Computed values

an O vacancy with added H near the interface of amorphous HfO2 on amorphous Al2O3, 1.9 Å into the amorphous Al2O3 from interface 1; TASK (remark: one site in one model; a metastable level in HSE06; the passivant doesn't stay bonded at the defect; the same calculation in HSE06 missed its lab check); transition level above valence band of amorphous HfO2 (+3/+2) 4.16 eV; transition level above valence band of amorphous HfO2 (+2/+1) 0.42 eV
the reaction MoCp(CO)2(NO)* → Mo(cyclo[CCHCHCHCH])(CO)2(NO)* + H* on Mo(321) precovered with 1.8 (Cp) per nm², 1.67 nm² cell; r²SCAN+rVV10//rev-vdW-DF2 (remark: the same calculation in rev-vdW-DF2 missed its lab check on clean surfaces' barriers); energy of the transition state relative to the gas-phase reactant -5.34 eV; energy of the transition state less that on the clean surface, both relative to the gas 0.41 eV
perovskite BaZrO3 with 2 Nb for Zr and 1 Ba vacancy in 8 formula units, lowest arrangement found, stress-free, space group R-3m, pseudocubic axes a ≤ b ≤ c; PBEsol on r²SCAN+rVV10 geometries (remark: not checked against measurements); mean Born effective charge of Nb along a 7.53 e; mean Born effective charge of Nb along b 7.53 e; mean Born effective charge of Nb along c 7.53 e; mean Born effective charge of O along a -3.03 e; mean Born effective charge of O along b -3.03 e; mean Born effective charge of O along c -3.03 e
a-In-Zn-O (cation ratio In:Zn = 2:1), O atom (bonded to 4 In; 2.79 Å from the defect) at an O vacancy holding two H (charge +2; as one H on metal and a hydroxyl; the missing O was bonded to 4 In; nearest metals In at 2.1 Å, In at 2.3 Å, In at 2.3 Å, In at 2.7 Å and Zn at 3.7 Å); LAK on r²SCAN geometries (remark: such values missed their lab check; a learned potential made the glass); quadrupole coupling C_Q of ¹⁷O 2.89 MHz
Ruddlesden-Popper Sr4Ti3O10 with 2 Zr for Ti in 2 formula units, lowest arrangement found, stress-free, space group P21/c, the ideal Ruddlesden-Popper cell's axes a ≤ b; PBEsol on r²SCAN+rVV10 geometries (remark: not checked against measurements; the Ruddlesden-Popper cell can't hold tilts that may lower it); mean Born effective charge of Sr along a 2.43 e; mean Born effective charge of Sr along b 2.43 e; mean Born effective charge of Sr along c 2.70 e; mean Born effective charge of Ti along a 6.81 e; mean Born effective charge of Ti along b 6.81 e; mean Born effective charge of Ti along c 5.78 e
aqueous Si–Si hydrolysis of the silicon model cluster Si(SiH<sub>3</sub>)F<sub>2</sub>–SiH<sub>3</sub>, no explicit water beyond the model, etchant concentration 1 mol·L⁻¹, direct mechanism, no adduct formed; ωB97M-V/C-PCM//B3LYP-D4 (remark: this method missed its lab check); Gibbs energy barrier at 25 °C (largest rise from the reactants or any minimum reached first) 141.4 kJ/mol; log10 of the Eyring rate per bond in s⁻¹ (25 °C, in pure water) -12.0
cubic scandium oxide (Ia-3), substitutional Co impurity at the Sc site (Co<sub>Sc</sub>), substitutional 8a site bonded to 6 O, mean bond length at the site 2.12 Å, chemical-potential limit that minimises the formation energy, μ_Co − μ_Co(elemental) = -1.77 eV, μ_Sc − μ_Sc(elemental) = -8.01 eV; r²SCAN with HSE06 band edges (remark: not checked against measurements); formation energy with Fermi level at valence band top (charge +2) -1.30 eV; formation energy with Fermi level at valence band top (charge +1) -0.68 eV; formation energy with Fermi level at valence band top (charge 0) 0.89 eV; formation energy with Fermi level at valence band top (charge -1) 3.52 eV; formation energy with Fermi level at valence band top (charge -2) 8.44 eV; formation energy with Fermi level in mid gap 0.67 eV
(-111) surface of HfF<sub>4</sub>, reaction Hf* + 4 F* + HNMe2(g) → Hf vacancy + HfF3(NMe2)(g) + HF(g) at a top Hf atom (originally bonded to 6 F), 1.78 nm² slab cell; rev-vdW-DF2//r²SCAN+rVV10 (remark: r2SCAN+rVV10 missed its lab check on which materials etch); overall reaction energy per atom removed 3.40 eV